At the DFT-r2SCAN level, tetragonal Ga2PBi (space group P-4m2, No. 115) shows a lowest zone-centre optic mode frequency (negative when imaginary) of 58.46 cm^-1, a lattice thermal conductivity at 300 K, averaged over x, y and z of 13.21 W/(m·K), a c-axis phonon thermal conductivity κ_ph at T = 300 K of 11.99 W/(m·K) and a direction-averaged lattice contribution to the thermal conductivity at 300 K with every element isotopically pure of 13.38 W/(m·K). At the DFT-PBEsol level, tetragonal VTiCN (space group I41md, No. 109) shows a lowest zone-centre optic mode frequency (negative when imaginary) of 201.3 cm^-1. According to DFT-r2SCAN, monoclinic Cs3KRb2Au3F3 (space group Cm, No. 8) has a lowest zone-centre optic mode frequency (negative when imaginary) of 25.31 cm^-1, an average electronic part of the relative permittivity of 3.936 and a mean long-wavelength refractive index of 1.984. At the DFT-PBEsol level, Ni3C (space group R-3c) (+2% uniaxial strain along [11-20]) shows a lowest zone-centre optic mode frequency (negative when imaginary) of 130.9 cm^-1. According to DFT (LDA), monoclinic vanadium pentafluoride (VF5) (space group Cc, No. 9) has a lowest zone-centre optic mode frequency (negative when imaginary) of 13.55 cm^-1. At the rVV10 level, rhombohedral GeSb2S4 (space group R-3m, No. 166) shows a lowest zone-centre optic mode frequency (negative when imaginary) of -44.93 cm^-1. At the PET-MAD-S 1.6 (machine-learned potential) level, hexagonal Zr3Ir2RhAl3 (space group P-62m, No. 189) shows a lowest zone-centre optic mode frequency (negative when imaginary) of 122.4 cm^-1. At the DFT-r2SCAN level, D03 Fe3Ga (under +6.75% shear between [001] and [110]) shows a lowest zone-centre optic mode frequency (negative when imaginary) of 180.8 cm^-1. At the DFT-PBEsol level, tetragonal Zr2TiNi (space group P4mm, No. 99) shows a lowest zone-centre optic mode frequency (negative when imaginary) of 108.6 cm^-1, a 300 K lattice-scattering resistivity in the basal plane of 62.45 micro-ohm cm, a 300 K lattice-scattering resistivity along c of 93.49 micro-ohm cm, a λ_ep of 0.882 and a conduction-electron mean free path at 300 K of 1.997 nm. According to DFT-PBEsol, tetragonal zirconia (ZrO2) (space group P42/nmc, No. 137) ((100) in-plane biaxial strain of +2%) has a lowest zone-centre optic mode frequency (negative when imaginary) of -36.00 cm^-1. At the DFT-PBEsol level, rhombohedral Cd2Mg3S3Se2 (space group R3m, No. 160) shows a lowest zone-centre optic mode frequency (negative when imaginary) of 25.66 cm^-1, an average electronic part of the relative permittivity of 5.310 and a mean long-wavelength refractive index of 2.304. At the DFT (LDA) level, Rb2PdH2 (space group I4/mmm) shows a lowest zone-centre optic mode frequency (negative when imaginary) of 53.73 cm^-1.